Calculated properties

Calculations on Sc substituting for Al (ScAl) in theta-copper dialuminide with GGA-PBEsol (remark: not checked against measurements) yield a change in defect formation energy at -1.5% volumetric strain under hydrostatic deformation of 58 meV, a change in defect formation energy at +1.5% volumetric strain under hydrostatic deformation of -55 meV, a ΔEf at -2% biaxial strain in the (001) plane of 12 meV, a ΔEf at +2% biaxial strain in the (001) plane of -30 meV, a formation energy relative to the unstrained crystal at -1% strain under [100] uniaxial stress of -2 meV and a formation energy relative to the unstrained crystal at +1% strain under [100] uniaxial stress of -2 meV.

With rev-vdW-DF2, we obtain for an ethylcyclopentadienyl adlayer on the mixed Co/Si-terminated CoSi(100) surface (1.56 nm² of surface per periodic cell) (remark: not checked against measurements; lies above a mixture of thinner and denser layers in rev-vdW-DF2) a mean energy of formation per adsorbate from CH₄(g) and H₂(g) at 3.2 per nm² of 6.24 eV.

Calculations on the aqueous-phase ligand substitution [Sr(H₂O)₉]²⁺ + C₆H₄O₂²⁻ → [Sr(C₆H₄O₂)(H₂O)₆] + 3 H₂O (ligand, in any protonation state: catecholate) with r2SCAN-D4/SMD//B3LYP-D4 with no outer waters (remark: the same calculation in ωB97M-V/SMD missed its lab check; the method's mean absolute error on like measurements is 8.8 log units) yield a log10 of the stability constant at 25 °C of 13.1.

Calculations on an interstitial N atom (Nᵢ) in quartz (silicon(IV) oxide) (space group P3₂21) (spin magnetic moments of 0 and 1 μB in charge states -1 and -2, respectively, metastable in charge state -1) with HISS (remark: a lower electronic state was found; one charge is never the lowest (negative U); one vibration describes it poorly; from an extrapolated curve; such values missed their lab check) yield a HR factor, q = -2, starting at the q = -1 geometry of 150.

With HISS, we obtain for interstitial N in wurtzite ZnO (space group P63mc) (net spin 0 μB at charge +3 and 1 μB at charge +2) (remark: the same atoms are lower as another defect; one charge is never the lowest (negative U); from an extrapolated curve; such barriers missed their lab check, and real ones can be far lower) a classical electron capture barrier at charge +3 from the configuration coordinate diagram of 0.09 eV.

Calculations on Ta at the [12̄10](202̄1) STGB in hcp Ru (tilt axis [12̄10], boundary plane (202̄1)) (Γ = 1/0.72 atoms/nm²) with RPBE (remark: only its sign in r2SCAN was checked against measurements) yield a free-surface minus interface segregation energy per solute atom (Rice-Wang, negative = embrittling), with the solute at its as-cleaved surface site of 0.26 eV.

Calculations on CH2NH adsorbed on W(110) with optB88-vdW//rev-vdW-DF2 (remark: the same calculation in rev-vdW-DF2 missed its lab check) yield an adsorption energy ΔE_ads (exothermic negative) of -2.69 eV and a formation energy relative to CH₄(g), NH₃(g) and H₂(g) of -0.34 eV.

Calculations on an O atom (bonded to 2 In and 2 Zn at 2.00 to 2.27 Å) in InGaZnO₄ (amorphous, quench rate = 270 K/ps) (defect-free quenched configuration #3) with HSE06 on r2SCAN geometries (remark: such values missed their lab check; a learned potential made the glass; the sign means little, as η is near 1) yield a ¹⁷O quadrupolar coupling constant C_Q of -2.29 MHz.

Calculations on the aqueous conversion of [MoO2(C2H4NO2)(OH)(H2O)] (distorted octahedral, singlet, ligand bound by 1 O on N and 1 carbonyl O, protonated at amide N) to [MoO2(C2H4NO2)(OH)] (square pyramidal, singlet, ligand bound by 1 O on N and 1 carbonyl O, protonated at amide N) (balanced by liquid water; ligand, in any protonation state: acetohydroxamate) with PBE0-D3(BJ)/SMD//B3LYP-D4 with no outer waters (remark: not checked against measurements) yield a standard-state Gibbs free energy change (25 °C) of -4.1 kJ mol⁻¹.

With r2SCAN+rVV10, we obtain for an unsupported ultrathin film of alpha-phase Ga₂O₃ (corundum, R3̄c) consisting of 4 cation layers parallel to (112̄0) (orientation given in the axes of a 5.0 × 5.0 × 13.4 Å cell, both faces clean) (remark: not checked against measurements; it may have no barrier to the lower form; only metastable; the k-mesh can miss a band edge) an ionisation energy I measured to the upper of the slab's two vacuum levels of 7.44 eV, an ionization energy of the surface with the lower vacuum level of 7.15 eV, a depth of the conduction band minimum below the higher of the two surface vacuum levels of 5.31 eV, an electron affinity χ at the face with the lower vacuum level of 5.02 eV and a calculated bandgap (counting any surface states) of 2.13 eV.

Calculations on SiF₃CH₃_ad → SiF₂CH₃_ad + F_ad on δ-Ni₂Si (100) (Ni-terminated, axes b < a < c) with rev-vdW-DF2 (remark: this method missed its lab check; the saddle is mainly another motion than the bond's breaking) yield a reaction barrier measured from the adsorbed reactant of 1.06 eV and a transition-state energy relative to the gas-phase reactant of 0.64 eV.

With r2SCAN+rVV10, we obtain for monoclinic (P21/c) ZrO2 with La on 6.25% of the cation sites and compensating vacancies on 1.56% of the O sites (clamped to the polar phase's (111) plane at +1% biaxial strain, in its own lowest orientation, one quasi-random Zr30La2O63 cell) a density of 6.112 g/cm^3 and an effective infrared-active mode frequency of 326 1/cm.